Calculated properties

Task: estimate the rev-vdW-DF2//r2SCAN+rVV10 result for initially bare Rh(111), after adsorbing 1.3 I per nm² (0.75 nm² cell) (remark: its electronic state is in doubt; r2SCAN+rVV10 missed its lab check on level shifts; r2SCAN+rVV10's magnetism here may be an artefact).
Answer: work function 4.96 eV and modification-induced work function change, ΔΦ -0.48 eV

Q: What does PBEsol on rescaled r2SCAN geometries give for a free-standing 1.54 nm diameter [001] nanowire of HfSi2 (Cmcm) (42 atoms per repeat, as Hf14Si28) (remark: this method missed its lab check on elements' work functions; partly reconstructed from the ideal cut)?
A: The work function is 4.18 eV.